Calculated properties

ScNi5Al4 (P4/mmm), (110) surface, 4.1 Å film
functional: DFT (PBEsol)
work function: 4.37 eV

TiNb2Ga4 (I4/mmm), (101) surface, 4.2 Å film
functional: DFT (PBEsol)
work function: 4.52 eV

TaCo (Cmcm), (010) surface, 4.1 Å film
functional: hybrid DFT (HSE06)
work function: 3.69 eV

FeCoNi3 (Cmcm), (110) surface, 13.8 Å film
functional: DFT-LDA
work function: 4.53 eV

HfSe (I41md, no. 109), (100) face, 8.8 Å thick film
functional: DFT (PBEsol)
work function: 4.17 eV

Cu2RhSc3, (10-10) film, ≈8-Å-thick layer, film plane {211} in the underlying cubic frame, outermost Cu exchanged for Ag
functional: hybrid DFT (HSE06)
work function: 3.48 eV

CaYPt4Sn2 (P-6m2), (11-20) surface, 9.0 Å film
functional: rev-vdW-DF2
work function: 4.16 eV

Pt2TaSi3, (010) film, ~9 Å thick, indexed on the ordered crystal's axes, outermost Ta replaced by Ti
functional: DFT (r2SCAN)
work function: 4.09 eV

Ti2TaSi6 (C222), (001) surface, 19.6 Å film
functional: HSE03
work function: 3.83 eV

Al2RhTa (P4/mmm, no. 123), (110) face, 16.5 Å thick film
functional: HSEsol
work function: 4.47 eV

PdRu3Zr2Si3 (Amm2, no. 38), (010) face, 21.7 Å thick film
functional: r2SCAN+D3(BJ)
work function: 3.73 eV

Cd4SnS5 (I4/mmm), (001) surface, 13.6 Å film
functional: rev-vdW-DF2
remark: doubtful
work function: 4.41 eV

Cs3Rb3Bi2, (11-20) film, about 10 Å thick
functional: DFT (PBEsol)
remark: doubtful
work function: 2.42 eV

SbSeCl (P63mc), sheet, 3 layers
functional: GAM
remark: doubtful
work function: 6.57 eV

In3MgSr (I-4m2, no. 119), (100) face, 4.7 Å thick film
functional: DFT (r2SCAN)
remark: doubtful
work function: 3.43 eV

GaPt3 (I4/mcm, no. 140), (101) face, 11.2 Å thick film
functional: r2SCAN+SOC
work function: 5.15 eV